With transition-state theory with Eckart tunneling on r2SCAN-D4//ωB97X-D3(BJ), we obtain for the gas-phase reaction MoCl5 + C6H5OH → Mo(OC6H5)Cl4 + HCl (second reactant: a molecular model of a phenolic hydroxyl; surface modeled: an oxidised carbon mask, or a resist) (remark: not checked against measurements) a log10 of the rate constant in cm³ molecule⁻¹ s⁻¹ (100 °C, high-pressure limit) of -15.4, a log10 of the rate constant in cm³ molecule⁻¹ s⁻¹ (200 °C, high-pressure limit) of -15.5, a log10 of the rate constant in cm³ molecule⁻¹ s⁻¹ (300 °C, high-pressure limit) of -15.5 and a log10 of the rate constant in cm³ molecule⁻¹ s⁻¹ (400 °C, high-pressure limit) of -15.5.
Calculations on the gas-phase insertion Pt(CH3)3Cp + SiH2 → Pt(SiH2CH3)(CH3)2Cp with transition-state theory with Eckart tunneling on PBE0-D3(BJ)//ωB97X-D3(BJ) (remark: the same calculation in ωB97M-V missed its lab check on rates; may be far slower at low pressure) yield a log10 of the rate constant in cm³ molecule⁻¹ s⁻¹ (100 °C, high-pressure limit) of -13.5, a log10 of the rate constant in cm³ molecule⁻¹ s⁻¹ (200 °C, high-pressure limit) of -13.8, a log10 of the rate constant in cm³ molecule⁻¹ s⁻¹ (300 °C, high-pressure limit) of -14.0 and a log10 of the rate constant in cm³ molecule⁻¹ s⁻¹ (400 °C, high-pressure limit) of -14.1.
Calculations on the gas-phase reaction HfCp2Cl2 + Si(NH2)4 → Hf(NHSi(NH2)3)CpCl2 + CpH (second reactant: a molecular model of an amino group; surface modeled: silicon nitride) with transition-state theory with Eckart tunneling on PW6B95-D3(BJ)//ωB97X-D3(BJ) (remark: not checked against measurements; another of the model's groups binds in the highest saddle, which may lie too low) yield a log10 of the rate constant in cm³ molecule⁻¹ s⁻¹ (100 °C, high-pressure limit) of -25.6, a log10 of the rate constant in cm³ molecule⁻¹ s⁻¹ (200 °C, high-pressure limit) of -23.8, a log10 of the rate constant in cm³ molecule⁻¹ s⁻¹ (300 °C, high-pressure limit) of -22.5 and a log10 of the rate constant in cm³ molecule⁻¹ s⁻¹ (400 °C, high-pressure limit) of -21.6.
Calculations on the gas-phase reaction Si(CH3)3(NHSi(CH3)3) + SiH(OSiH3)3 → Si(CH3)3(Si(OSiH3)3) + Si(CH3)3(NH2) (second reactant: a molecular model of a hydride; surface modeled: silica) with transition-state theory with Eckart tunneling on PW6B95-D3(BJ)//ωB97X-D3(BJ) (remark: not checked against measurements) yield a log10 of the rate constant in cm³ molecule⁻¹ s⁻¹ (100 °C, high-pressure limit) of -46.5, a log10 of the rate constant in cm³ molecule⁻¹ s⁻¹ (200 °C, high-pressure limit) of -40.2, a log10 of the rate constant in cm³ molecule⁻¹ s⁻¹ (300 °C, high-pressure limit) of -36.1 and a log10 of the rate constant in cm³ molecule⁻¹ s⁻¹ (400 °C, high-pressure limit) of -33.2.
Calculations on the gas-phase protolysis Ru(C2H5)Cp(CO)2 + HN(CH3)2 → Ru(N(CH3)2)Cp(CO)2 + C2H6 with transition-state theory with Eckart tunneling on ωB97M-V//ωB97X-D3(BJ) (remark: this method missed its lab check on rates) yield a log10 of the rate constant in cm³ molecule⁻¹ s⁻¹ (100 °C, high-pressure limit) of -46.3, a log10 of the rate constant in cm³ molecule⁻¹ s⁻¹ (200 °C, high-pressure limit) of -39.9, a log10 of the rate constant in cm³ molecule⁻¹ s⁻¹ (300 °C, high-pressure limit) of -35.6 and a log10 of the rate constant in cm³ molecule⁻¹ s⁻¹ (400 °C, high-pressure limit) of -32.5.
Calculations on the reaction NbBr₅(g) + SiH₄(g) → Nb(SiH₃)Br₄(g) + HBr(g) with transition-state theory with Eckart tunneling on PW6B95-D3(BJ)//ωB97X-D3(BJ) (remark: not checked against measurements) yield a log10 of the rate constant in cm³ molecule⁻¹ s⁻¹ (100 °C, high-pressure limit) of -28.1, a log10 of the rate constant in cm³ molecule⁻¹ s⁻¹ (200 °C, high-pressure limit) of -24.9, a log10 of the rate constant in cm³ molecule⁻¹ s⁻¹ (300 °C, high-pressure limit) of -22.8 and a log10 of the rate constant in cm³ molecule⁻¹ s⁻¹ (400 °C, high-pressure limit) of -21.3.
With transition-state theory with Eckart tunneling on PBE0-D3(BJ)//ωB97X-D3(BJ), we obtain for the gas-phase protolysis MoCp(CO)2(NO) + HCl → MoCl(CO)2(NO) + CpH (remark: the same calculation in ωB97M-V missed its lab check on rates) a log10 of the rate constant in cm³ molecule⁻¹ s⁻¹ (100 °C, high-pressure limit) of -28.2, a log10 of the rate constant in cm³ molecule⁻¹ s⁻¹ (200 °C, high-pressure limit) of -25.2, a log10 of the rate constant in cm³ molecule⁻¹ s⁻¹ (300 °C, high-pressure limit) of -23.2 and a log10 of the rate constant in cm³ molecule⁻¹ s⁻¹ (400 °C, high-pressure limit) of -21.7.
Calculations on NbF₅ + Si₂H₆ → NbHF₄ + SiH₃SiH₂F (gas-phase ligand exchange) with transition-state theory with Eckart tunneling on r2SCAN-D4//ωB97X-D3(BJ) (remark: not checked against measurements) yield a log10 of the rate constant in cm³ molecule⁻¹ s⁻¹ (100 °C, high-pressure limit) of -24.4, a log10 of the rate constant in cm³ molecule⁻¹ s⁻¹ (200 °C, high-pressure limit) of -22.2, a log10 of the rate constant in cm³ molecule⁻¹ s⁻¹ (300 °C, high-pressure limit) of -20.8 and a log10 of the rate constant in cm³ molecule⁻¹ s⁻¹ (400 °C, high-pressure limit) of -19.7.
Calculations on the gas-phase reaction Al(CH3)3 + SiCl(OSiH3)3 → Al(CH3)2Cl + Si(CH3)(OSiH3)3 (second reactant: a molecular model of a chloride; surface modeled: silica) with transition-state theory with Eckart tunneling on PBE0-D3(BJ)//ωB97X-D3(BJ) (remark: not checked against measurements) yield a log10 of the rate constant in cm³ molecule⁻¹ s⁻¹ (100 °C, high-pressure limit) of -26.8, a log10 of the rate constant in cm³ molecule⁻¹ s⁻¹ (200 °C, high-pressure limit) of -24.6, a log10 of the rate constant in cm³ molecule⁻¹ s⁻¹ (300 °C, high-pressure limit) of -23.2 and a log10 of the rate constant in cm³ molecule⁻¹ s⁻¹ (400 °C, high-pressure limit) of -22.1.
With transition-state theory with Eckart tunneling on ωB97M-V//ωB97X-D3(BJ), we obtain for the gas-phase reaction Si(OCH3)3(CH2CH2CH3) + HOSiH2OSiH2OH → Si(OCH3)2(CH2CH2CH3)(OSiH2OSiH2OH) + CH3OH (path: proton relay through the neighboring OH; second reactant: a molecular model of a pair of neighbouring silanols; surface modeled: silica) (remark: not checked against measurements; the direct proton transfer may be lower) a log10 of the rate constant in cm³ molecule⁻¹ s⁻¹ (100 °C, high-pressure limit) of -29.3, a log10 of the rate constant in cm³ molecule⁻¹ s⁻¹ (200 °C, high-pressure limit) of -27.2, a log10 of the rate constant in cm³ molecule⁻¹ s⁻¹ (300 °C, high-pressure limit) of -25.7 and a log10 of the rate constant in cm³ molecule⁻¹ s⁻¹ (400 °C, high-pressure limit) of -24.6.
Calculations on the abstraction AlH(CH₃)₂(g) + H(g) → Al(CH₃)₂(g) + H₂(g) with transition-state theory with Eckart tunneling on CCSD(T)//ωB97X-D3(BJ) (remark: this method's rates of abstraction were about tenfold off measurements; in ωB97M-V at 300 °C it's limited by collisions, so only an upper bound; overstated, as the saddle lies below the reactants) yield a log10 of the rate constant in cm³ molecule⁻¹ s⁻¹ (100 °C, high-pressure limit) of -8.7, a log10 of the rate constant in cm³ molecule⁻¹ s⁻¹ (200 °C, high-pressure limit) of -8.7, a log10 of the rate constant in cm³ molecule⁻¹ s⁻¹ (300 °C, high-pressure limit) of -8.9 and a log10 of the rate constant in cm³ molecule⁻¹ s⁻¹ (400 °C, high-pressure limit) of -9.1.
With transition-state theory with Eckart tunneling on PBE0-D3(BJ)//ωB97X-D3(BJ), we obtain for the gas-phase abstraction MoO2Cl2 + CH3 → MoO2Cl + CH3Cl (remark: not checked against measurements) a log10 of the rate constant in cm³ molecule⁻¹ s⁻¹ (100 °C, high-pressure limit) of -19.3, a log10 of the rate constant in cm³ molecule⁻¹ s⁻¹ (200 °C, high-pressure limit) of -17.9, a log10 of the rate constant in cm³ molecule⁻¹ s⁻¹ (300 °C, high-pressure limit) of -17.0 and a log10 of the rate constant in cm³ molecule⁻¹ s⁻¹ (400 °C, high-pressure limit) of -16.4.
With transition-state theory with Eckart tunneling on PBE0-D3(BJ)//ωB97X-D3(BJ), we obtain for the gas-phase reaction SiCl(CH₃)₃ + N₂H₄ → SiCl(CH₃)₂(NHNH₂) + CH₄ (remark: the same calculation in ωB97M-V missed its lab check on rates) a log10 of the rate constant in cm³ molecule⁻¹ s⁻¹ (100 °C, high-pressure limit) of -43.0, a log10 of the rate constant in cm³ molecule⁻¹ s⁻¹ (200 °C, high-pressure limit) of -37.2, a log10 of the rate constant in cm³ molecule⁻¹ s⁻¹ (300 °C, high-pressure limit) of -33.2 and a log10 of the rate constant in cm³ molecule⁻¹ s⁻¹ (400 °C, high-pressure limit) of -30.4.
Calculations on the gas-phase reaction AlCl₃ + HCOOH → Al(HCOO)Cl₂ + HCl with transition-state theory with Eckart tunneling on PBE0-D3(BJ)//ωB97X-D3(BJ) (remark: the same calculation in ωB97M-V missed its lab check on rates; overstated, as the saddle lies below the reactants) yield a log10 of the rate constant in cm³ molecule⁻¹ s⁻¹ (100 °C, high-pressure limit) of -10.8, a log10 of the rate constant in cm³ molecule⁻¹ s⁻¹ (200 °C, high-pressure limit) of -11.4, a log10 of the rate constant in cm³ molecule⁻¹ s⁻¹ (300 °C, high-pressure limit) of -11.8 and a log10 of the rate constant in cm³ molecule⁻¹ s⁻¹ (400 °C, high-pressure limit) of -12.0.
Calculations on the gas-phase reaction Ru(C2H5)Cp(CO)2 + SiF(OSiH3)3 → RuCpF(CO)2 + Si(OSiH3)3(CH2CH3) (second reactant: a molecular model of a fluoride; surface modeled: silica) with transition-state theory with Eckart tunneling on r2SCAN-D4//ωB97X-D3(BJ) (remark: not checked against measurements; part of the path wasn't followed, so the barrier may be higher) yield a log10 of the rate constant in cm³ molecule⁻¹ s⁻¹ (100 °C, high-pressure limit) of -45.3, a log10 of the rate constant in cm³ molecule⁻¹ s⁻¹ (200 °C, high-pressure limit) of -39.3, a log10 of the rate constant in cm³ molecule⁻¹ s⁻¹ (300 °C, high-pressure limit) of -35.4 and a log10 of the rate constant in cm³ molecule⁻¹ s⁻¹ (400 °C, high-pressure limit) of -32.6.
Calculations on the gas-phase ligand exchange NbF5 + SiH2Cl2 → NbClF4 + SiH2ClF with transition-state theory with Eckart tunneling on CCSD(T)//ωB97X-D3(BJ) (remark: not checked against measurements; its basis overbinds saddles with such heavy atoms, so the barrier is probably too low) yield a log10 of the rate constant in cm³ molecule⁻¹ s⁻¹ (100 °C, high-pressure limit) of -20.6, a log10 of the rate constant in cm³ molecule⁻¹ s⁻¹ (200 °C, high-pressure limit) of -19.3, a log10 of the rate constant in cm³ molecule⁻¹ s⁻¹ (300 °C, high-pressure limit) of -18.4 and a log10 of the rate constant in cm³ molecule⁻¹ s⁻¹ (400 °C, high-pressure limit) of -17.8.
With transition-state theory with Eckart tunneling on PBE0-D3(BJ)//ωB97X-D3(BJ), we obtain for the vapor-phase oxidative addition (OA) step MoI₄ + NH₃ → MoH(NH₂)I₄ (remark: the same calculation in ωB97M-V missed its lab check on rates; needs a change of spin, so may be far slower; may be far slower at low pressure) a log10 of the rate constant in cm³ molecule⁻¹ s⁻¹ (100 °C, singlet path, high-pressure limit) of -34.8, a log10 of the rate constant in cm³ molecule⁻¹ s⁻¹ (200 °C, singlet path, high-pressure limit) of -30.3, a log10 of the rate constant in cm³ molecule⁻¹ s⁻¹ (300 °C, singlet path, high-pressure limit) of -27.3 and a log10 of the rate constant in cm³ molecule⁻¹ s⁻¹ (400 °C, singlet path, high-pressure limit) of -25.1.
With transition-state theory with Eckart tunneling on r2SCAN-D4//ωB97X-D3(BJ), we obtain for the gas-phase ligand exchange MoBr4 + SiH2Cl2 → MoBr3Cl + SiH2BrCl (remark: not checked against measurements) a log10 of the rate constant in cm³ molecule⁻¹ s⁻¹ (100 °C, high-pressure limit) of -26.3, a log10 of the rate constant in cm³ molecule⁻¹ s⁻¹ (200 °C, high-pressure limit) of -23.7, a log10 of the rate constant in cm³ molecule⁻¹ s⁻¹ (300 °C, high-pressure limit) of -22.1 and a log10 of the rate constant in cm³ molecule⁻¹ s⁻¹ (400 °C, high-pressure limit) of -20.9.
Calculations on the gas-phase abstraction Ni(tmeda)Cl2 + CH3 → Ni(CH3N(CH2)CH2CH2N(CH3)CH3)Cl2 + CH4 (tmeda: tetramethylethylenediamine) with transition-state theory with Eckart tunneling on PW6B95-D3(BJ)//ωB97X-D3(BJ) (remark: not checked against measurements; spin-contaminated) yield a log10 of the rate constant in cm³ molecule⁻¹ s⁻¹ (100 °C, high-pressure limit) of -26.8, a log10 of the rate constant in cm³ molecule⁻¹ s⁻¹ (200 °C, high-pressure limit) of -24.3, a log10 of the rate constant in cm³ molecule⁻¹ s⁻¹ (300 °C, high-pressure limit) of -22.6 and a log10 of the rate constant in cm³ molecule⁻¹ s⁻¹ (400 °C, high-pressure limit) of -21.3.
With transition-state theory with Eckart tunneling on PBE0-D3(BJ)//ωB97X-D3(BJ), we obtain for the gas-phase reaction WCl5 + SiF(OH)(OSiH3)2 → W(OSiF(OSiH3)2)Cl4 + HCl (second reactant: a molecular model of a silanol beside a fluoride; surface modeled: silica) (remark: not checked against measurements; overstated, as the saddle lies below the reactants; strong spin-orbit coupling is left out) a log10 of the rate constant in cm³ molecule⁻¹ s⁻¹ (100 °C, high-pressure limit) of -15.9, a log10 of the rate constant in cm³ molecule⁻¹ s⁻¹ (200 °C, high-pressure limit) of -16.1, a log10 of the rate constant in cm³ molecule⁻¹ s⁻¹ (300 °C, high-pressure limit) of -16.1 and a log10 of the rate constant in cm³ molecule⁻¹ s⁻¹ (400 °C, high-pressure limit) of -16.2.
With transition-state theory with Eckart tunneling on r2SCAN-D4//ωB97X-D3(BJ), we obtain for the gas-phase reaction HfCl4 + cyclo[NHSiH2NHSiH2] → Hf(cyclo[NSiH2NHSiH2])Cl3 + HCl (second reactant: a molecular model of a silazane ring of two Si; surface modeled: silicon nitride) (remark: not checked against measurements; a structure keeps a stray imaginary mode) a log10 of the rate constant in cm³ molecule⁻¹ s⁻¹ (100 °C, high-pressure limit) of -20.5, a log10 of the rate constant in cm³ molecule⁻¹ s⁻¹ (200 °C, high-pressure limit) of -19.3, a log10 of the rate constant in cm³ molecule⁻¹ s⁻¹ (300 °C, high-pressure limit) of -18.4 and a log10 of the rate constant in cm³ molecule⁻¹ s⁻¹ (400 °C, high-pressure limit) of -17.8.
Calculations on the vapor-phase oxidative addition (OA) step RhH(CO)₃ + HCl → RhH₂Cl(CO)₃ with transition-state theory with Eckart tunneling on r2SCAN-D4//ωB97X-D3(BJ) (remark: the same calculation in ωB97M-V missed its lab check on rates; may be far slower at low pressure) yield a log10 of the rate constant in cm³ molecule⁻¹ s⁻¹ (100 °C, high-pressure limit) of -17.2, a log10 of the rate constant in cm³ molecule⁻¹ s⁻¹ (200 °C, high-pressure limit) of -16.4, a log10 of the rate constant in cm³ molecule⁻¹ s⁻¹ (300 °C, high-pressure limit) of -15.7 and a log10 of the rate constant in cm³ molecule⁻¹ s⁻¹ (400 °C, high-pressure limit) of -15.3.
With transition-state theory with Eckart tunneling on r2SCAN-D4//ωB97X-D3(BJ), we obtain for the gas-phase reaction Zr(N(CH3)2)4 + HOSiH2OSiH2OH → Zr(OSiH2OSiH2OH)(N(CH3)2)3 + HN(CH3)2 (path: proton relay through the neighboring OH; second reactant: a molecular model of a pair of neighbouring silanols; surface modeled: silica) (remark: not checked against measurements; the direct proton transfer may be lower; overstated, as the saddle lies below the reactants) a log10 of the rate constant in cm³ molecule⁻¹ s⁻¹ (100 °C, high-pressure limit) of -9.6, a log10 of the rate constant in cm³ molecule⁻¹ s⁻¹ (200 °C, high-pressure limit) of -10.3, a log10 of the rate constant in cm³ molecule⁻¹ s⁻¹ (300 °C, high-pressure limit) of -11.5 and a log10 of the rate constant in cm³ molecule⁻¹ s⁻¹ (400 °C, high-pressure limit) of -12.3.
Calculations on the gas-phase reaction RuCp2 + SiCl(OSiH3)3 → RuCpCl + Si(OSiH3)3(cyclo[CHCHCHCHCH]) (second reactant: a molecular model of a chloride; surface modeled: silica) with transition-state theory with Eckart tunneling on PW6B95-D3(BJ)//ωB97X-D3(BJ) (remark: not checked against measurements) yield a log10 of the rate constant in cm³ molecule⁻¹ s⁻¹ (100 °C, high-pressure limit) of -46.9, a log10 of the rate constant in cm³ molecule⁻¹ s⁻¹ (200 °C, high-pressure limit) of -40.5, a log10 of the rate constant in cm³ molecule⁻¹ s⁻¹ (300 °C, high-pressure limit) of -36.3 and a log10 of the rate constant in cm³ molecule⁻¹ s⁻¹ (400 °C, high-pressure limit) of -33.3.
With transition-state theory with Eckart tunneling on PW6B95-D3(BJ)//ωB97X-D3(BJ), we obtain for the formation of SnCl and SiH₃Cl from SnCl₂ and SiH₃ via gas-phase abstraction (remark: overstated, as the saddle lies below the reactants) a log10 of the rate constant in cm³ molecule⁻¹ s⁻¹ (100 °C, high-pressure limit) of -9.4, a log10 of the rate constant in cm³ molecule⁻¹ s⁻¹ (200 °C, high-pressure limit) of -9.6, a log10 of the rate constant in cm³ molecule⁻¹ s⁻¹ (300 °C, high-pressure limit) of -10.1 and a log10 of the rate constant in cm³ molecule⁻¹ s⁻¹ (400 °C, high-pressure limit) of -10.5.
Calculations on the gas-phase reaction MoO2Br2 + Si(OCH3)(OSiH3)3 → MoO(OSi(OSiH3)3)(CH3O)Br2 (second reactant: a molecular model of a methoxy group; surface modeled: silica) with transition-state theory with Eckart tunneling on PBE0-D3(BJ)//ωB97X-D3(BJ) (remark: not checked against measurements; part of the path wasn't followed, so the barrier may be higher) yield a log10 of the rate constant in cm³ molecule⁻¹ s⁻¹ (100 °C, high-pressure limit) of -23.2, a log10 of the rate constant in cm³ molecule⁻¹ s⁻¹ (200 °C, high-pressure limit) of -22.1, a log10 of the rate constant in cm³ molecule⁻¹ s⁻¹ (300 °C, high-pressure limit) of -21.3 and a log10 of the rate constant in cm³ molecule⁻¹ s⁻¹ (400 °C, high-pressure limit) of -20.7.
Calculations on the gas-phase reaction C6H5NH2 + cyclo[OSiH2OSiH2] → C6H5NHSiH2OSiH2OH (second reactant: a molecular model of a siloxane ring of two Si; surface modeled: silica) with transition-state theory with Eckart tunneling on ωB97M-V//ωB97X-D3(BJ) (remark: not checked against measurements) yield a log10 of the rate constant in cm³ molecule⁻¹ s⁻¹ (100 °C, high-pressure limit) of -21.1, a log10 of the rate constant in cm³ molecule⁻¹ s⁻¹ (200 °C, high-pressure limit) of -19.9, a log10 of the rate constant in cm³ molecule⁻¹ s⁻¹ (300 °C, high-pressure limit) of -19.1 and a log10 of the rate constant in cm³ molecule⁻¹ s⁻¹ (400 °C, high-pressure limit) of -18.5.
With transition-state theory with Eckart tunneling on PW6B95-D3(BJ)//ωB97X-D3(BJ) (ωB97X-V for some structures), we obtain for the gas-phase silylation Ni(acac)2 + SiH4 → Ni(SiH3)(acac) + Hacac (Hacac: acetylacetone (enol), acac: acetylacetonate) (remark: not checked against measurements; a ground state's spin is unsure) a log10 of the rate constant in cm³ molecule⁻¹ s⁻¹ (100 °C, high-pressure limit) of -33.3, a log10 of the rate constant in cm³ molecule⁻¹ s⁻¹ (200 °C, high-pressure limit) of -29.0, a log10 of the rate constant in cm³ molecule⁻¹ s⁻¹ (300 °C, high-pressure limit) of -26.1 and a log10 of the rate constant in cm³ molecule⁻¹ s⁻¹ (400 °C, high-pressure limit) of -24.1.
With transition-state theory with Eckart tunneling on CCSD(T)//ωB97X-D3(BJ), we obtain for the gas-phase oxygen atom transfer reaction MoO₂F₂ + CO → MoOF₂ + CO₂ (remark: the same calculation in ωB97M-V missed its lab check on rates; needs a change of spin, so may be far slower; its basis overbinds saddles with such heavy atoms, so the barrier is probably too low) a log10 of the rate constant in cm³ molecule⁻¹ s⁻¹ (100 °C, singlet path, high-pressure limit) of -32.2, a log10 of the rate constant in cm³ molecule⁻¹ s⁻¹ (200 °C, singlet path, high-pressure limit) of -28.2, a log10 of the rate constant in cm³ molecule⁻¹ s⁻¹ (300 °C, singlet path, high-pressure limit) of -25.6 and a log10 of the rate constant in cm³ molecule⁻¹ s⁻¹ (400 °C, singlet path, high-pressure limit) of -23.7.
With transition-state theory with Eckart tunneling on r2SCAN-D4//ωB97X-D3(BJ), we obtain for the gas-phase ligand exchange via proton transfer NbCl₅ + (CH₃)₂NNH₂ → Nb(CH₃N(CH₃)NH)Cl₄ + HCl (remark: the same calculation in ωB97M-V missed its lab check on rates; overstated, as the saddle lies below the reactants) a log10 of the rate constant in cm³ molecule⁻¹ s⁻¹ (100 °C, high-pressure limit) of -12.8, a log10 of the rate constant in cm³ molecule⁻¹ s⁻¹ (200 °C, high-pressure limit) of -13.3, a log10 of the rate constant in cm³ molecule⁻¹ s⁻¹ (300 °C, high-pressure limit) of -13.6 and a log10 of the rate constant in cm³ molecule⁻¹ s⁻¹ (400 °C, high-pressure limit) of -13.7.
With transition-state theory with Eckart tunneling on ωB97M-V//ωB97X-D3(BJ), we obtain for the addition reaction WOCl₄ + BCl₃ → W(BCl₂O)Cl₅ in the gas phase (remark: not checked against measurements; may be far slower at low pressure) a log10 of the rate constant in cm³ molecule⁻¹ s⁻¹ (100 °C, high-pressure limit) of -22.2, a log10 of the rate constant in cm³ molecule⁻¹ s⁻¹ (200 °C, high-pressure limit) of -20.7, a log10 of the rate constant in cm³ molecule⁻¹ s⁻¹ (300 °C, high-pressure limit) of -19.6 and a log10 of the rate constant in cm³ molecule⁻¹ s⁻¹ (400 °C, high-pressure limit) of -18.9.
With transition-state theory with Eckart tunneling on PBE0-D3(BJ)//ωB97X-D3(BJ), we obtain for the homogeneous gas reaction SiHCl₃ + SiF₂ → SiHF₂SiCl₃ (bond insertion) (remark: the same calculation in ωB97M-V missed its lab check on rates; may be far slower at low pressure) a log10 of the rate constant in cm³ molecule⁻¹ s⁻¹ (100 °C, high-pressure limit) of -28.0, a log10 of the rate constant in cm³ molecule⁻¹ s⁻¹ (200 °C, high-pressure limit) of -25.1, a log10 of the rate constant in cm³ molecule⁻¹ s⁻¹ (300 °C, high-pressure limit) of -23.2 and a log10 of the rate constant in cm³ molecule⁻¹ s⁻¹ (400 °C, high-pressure limit) of -21.8.